Computed values

GGA-PBE predicts that O2 Ti1 in Pnma, orthorhombic has an energy of formation of -3.02 eV/atom. Experiment gives O2 Ti1 (phase not stated) a formation enthalpy of -944.7 kJ/mol, or -3.264 eV/atom (298 K).

MACE-MPA-0+D3(BJ) (machine-learned potential) gives Cd1 Mg1 O8 Si2 Zn2 in C2, monoclinic (remark: doubtful: it relaxed to a cell whose proportions differ from the given one's by over 8%) an energy of formation of -2.33 eV/atom.

r²SCAN gives As1 Nb1 P1 Ta1 in Imm2, orthorhombic an energy of formation of -0.88 eV/atom.

GGA-PBEsol gives Al2 Ga1 Li3 O6 in C2/m, monoclinic an energy of formation of -2.57 eV/atom.

PBE+D3(BJ) gives a sheet of Cu2WS2Se2 in P2 (1 layer) an energy of formation of -0.23 eV/atom.

vdW-DF-C09 gives As3 In4 N1 in Pm-3m, cubic (remark: doubtful: it includes the strain energy of another functional's geometry) an energy of formation of 0.20 eV/atom.

GGA-PBEsol gives Al2 As3 Ga1 In3 Sb3 in P31m, trigonal an energy of formation of -0.11 eV/atom.

PW91 gives GaAlSb2 in Cm (remark: doubtful: it includes the strain energy of another functional's geometry) an energy of formation of -0.18 eV/atom.

r²SCAN predicts that a two-dimensional (2D) nanosheet of Bi1 S1 Sc1 Se1 Te1 (remark: doubtful: it includes the strain energy of another functional's geometry) has an energy of formation of -1.03 eV/atom.

PET-OMat-S (machine-learned potential) gives Al1 Ga1 In1 N6 Sc3 in Cm, monoclinic an energy of formation of -1.12 eV/atom.

SevenNet-0 (machine-learned potential) predicts that O5 Pt3 S1 Zn1 in Pm, monoclinic has an energy of formation of -0.54 eV/atom.

GGA-PBEsol gives pyrochlore La2Ti2O7 in Fd-3m, cubic an energy of formation of -3.41 eV/atom.

GGA-PBEsol gives a two-dimensional (2D) nanosheet of Ga1 In5 Te6 an energy of formation of -0.27 eV/atom.

vdW-DF-cx gives ordered Zr0.5Ti0.5O2 in P21, monoclinic (remark: doubtful: it includes the strain energy of another functional's geometry) an energy of formation of -3.46 eV/atom. In experiments on ZrTiO4 (Pbcn), the formation enthalpy is -2024.1 kJ/mol (298 K).

PBE+D3 gives Bi1 Sb3 Te6 in Pm, monoclinic (remark: doubtful: it includes the strain energy of another functional's geometry) an energy of formation of -0.16 eV/atom.

PET-OMat-S (machine-learned potential) predicts that a two-dimensional (2D) nanosheet of Hf1 Se4 V1 in P2/m, monoclinic (1L) (remark: doubtful: it includes the strain energy of another functional's geometry) has an energy of formation of -0.96 eV/atom.